Computed values

Formula; Space group; System; Functional; Volume [Å³ per atom]
TiGe; P2₁3; -; PET-OMAD-S (machine-learned potential); 15.8
WCo₃Al₂; P4/mmm; -; PET-OMat-S (machine-learned potential); 12.1
Be₃ZnSe₄; P4̄3m; at 4 GPa; GGA-PBEsol; 17.4
SnC; P63mc; -; GGA-PBEsol; 15.9